First-principles data

Compound; Space group; Theory; Refr. index; Double refraction
cubic Sr₂ScSbO₆; Fm3̄m; r²SCAN, of the electrons alone, at long wavelengths; 1.970; 0.000